DFT results

| Compound | Space group | System | Theory | Remark | Result |
|---|---|---|---|---|---|
| TiC | P63/mmc | at 8 GPa | r²SCAN | - | average DOS within approximately ±0.2 eV of the Fermi level 0.233 states/eV per atom; mean Fermi velocity ⟨vF⟩ 4.490 10⁵ m/s |
| cubic ScCu | Pm-3m | in the ScAg lattice | SCAN | - | average DOS within approximately ±0.2 eV of the Fermi level 0.708 states/eV per atom; mean Fermi velocity ⟨vF⟩ 5.144 10⁵ m/s |
| Sc6RuSe2 | P-62m | at 6 GPa | LDA | - | average DOS within approximately ±0.2 eV of the Fermi level 0.960 states/eV per atom |
| ZrRuCoMg | F-43m | - | vdW-DF2 | - | average DOS within approximately ±0.2 eV of the Fermi level 0.745 states/eV per atom; mean Fermi velocity ⟨vF⟩ 3.908 10⁵ m/s |
| monoclinic Ni4AuSn | C2/m | in the Ni4CuSn lattice | PBEsol | doubtful: the average over energy may be far from the value at the Fermi level itself, and can even change the other way | average DOS within approximately ±0.2 eV of the Fermi level 0.804 states/eV per atom |
| tetragonal Ga2TeS | P4/mmm | - | revTPSS | - | average DOS within approximately ±0.2 eV of the Fermi level 0.345 states/eV per atom; mean Fermi velocity ⟨vF⟩ 8.951 10⁵ m/s |
| orthorhombic Co2InAg3Cu4 | Amm2 | - | mTASK | - | average DOS within approximately ±0.2 eV of the Fermi level 0.398 states/eV per atom; spin polarization ratio near the Fermi energy -29.89 %; maximum spin magnetic moment on a single atom 2.068 μ_B |
| rhombohedral PSe2 | R-3m | - | HSE12s | - | average DOS within approximately ±0.2 eV of the Fermi level 0.404 states/eV per atom |
| body-centered cubic W | - | - | WC | - | average DOS within approximately ±0.2 eV of the Fermi level 0.464 states/eV per atom; mean Fermi velocity ⟨vF⟩ 8.031 10⁵ m/s |
| orthorhombic Rb2CuPo2 | Ibam | under biaxial strain of +1.5% in the (001) plane, other dimensions fixed | r²SCAN | - | average DOS within approximately ±0.2 eV of the Fermi level 0.924 states/eV per atom; E_strained − E_unstrained 1.918 meV per atom; mean in-plane stress (negative in compression) 0.504 GPa |
| 1T-SiTe2 | - | - | rVV10 | - | average DOS within approximately ±0.2 eV of the Fermi level 0.537 states/eV per atom; mean Fermi velocity ⟨vF⟩ 4.889 10⁵ m/s |
| orthorhombic Ta5Rh | Cmmm | uniaxial strain ε = +3% along [100] | r²SCAN | doubtful: the average over energy may be far from the value at the Fermi level itself, and can even change the other way | average DOS within approximately ±0.2 eV of the Fermi level 0.679 states/eV per atom |
| trigonal Pd3TeSSe4 | P3m1 | - | LDA | - | average DOS within approximately ±0.2 eV of the Fermi level 0.429 states/eV per atom |
| cubic Re3Ir | Pm-3m | in the Mn3Ir lattice | rSCAN | - | average DOS within approximately ±0.2 eV of the Fermi level 0.736 states/eV per atom; mean Fermi velocity ⟨vF⟩ 5.552 10⁵ m/s |
| tetragonal W2NbGe2 | P4/mbm | - | HSE06 | - | average DOS within approximately ±0.2 eV of the Fermi level 0.605 states/eV per atom |
| hexagonal NiCo6Ge | P-6m2 | - | LDA (VWN) | - | average DOS within approximately ±0.2 eV of the Fermi level 1.238 states/eV per atom; spin polarization ratio near the Fermi energy -65.78 %; maximum spin magnetic moment on a single atom 1.414 μ_B |